Simulation summary

With binary-encounter-Bethe (BEB) theory on G0W0 levels//ωB97X-D3(BJ), we obtain for gaseous MoHCl (name: chlorohydridomolybdenum) (remark: not checked against measurements) a total electron-impact ionization cross section at 70 eV of 10.4 Å², a total electron-impact ionization cross section at 100 eV of 9.83 Å², a total electron-impact ionization cross section at 200 eV of 7.57 Å², a total electron-impact ionization cross section at 500 eV of 4.36 Å² and a total electron-impact ionization cross section at 1000 eV of 2.62 Å².

Calculations on gaseous ZnCl2(PH3) (name: dichloro(phosphine)zinc) with binary-encounter-Bethe (BEB) theory on Hartree-Fock orbitals with an ωB97M-V threshold (remark: this method missed its lab check) yield a peak electron-impact total ionization cross section (TICS) of 13.4 Å².

With r2SCAN-D4/SMD//B3LYP-D4, we obtain for the aqueous cleavage of the Hf-O bond of Hf(OH)3-OY(OH)2(H2O) (a cluster model of doped or mixed HfO2) by H3PO4 (3 further explicit waters, etchant at 1 mol/L, a path on which the metal first binds the new group) (remark: this method missed its lab check; the metal has fewer neighbors than in many solids, so may react far more easily than its film; the metal may hold too few waters; ωB97M-V's barriers on metals are below measured ones; forms with a further bridge, which can be much lower, were left out) an activation free energy at 25 °C (largest rise from the reactants or any earlier minimum, on or off the pathway) of 48.0 kJ/mol and a decadic logarithm of the Eyring–Polanyi rate per bond in s⁻¹ at 25 °C with etchant at 1 mol dm⁻³ of 4.4.

Calculations on a vacancy of Si next to interstitial H in beta-Si3N4 (P63/m) (net spin 1 μB at charge 0 and 0 μB at charge -1) with r2SCAN + one-dimensional multiphonon theory with HSE06 coupling (remark: from an extrapolated curve; near or past the s-wave limit, so it only shows fast capture; such values missed their lab check badly, and real capture can be far faster) yield a hole-capture cross section of the -1 charge state at 300 K, direct multiphonon process of 3.9e-13 cm².